First-principles data

- isolated Pt atom on free-standing monolayer 1H-MoS2 with one Re-for-Mo substitution, transition state for permeation through the layer: r2SCAN+rVV10 (remark: the top is a crossing of two electronic states) shortest Pt-Mo distance 2.58 Å, deformation energy of the sheet 6.78 eV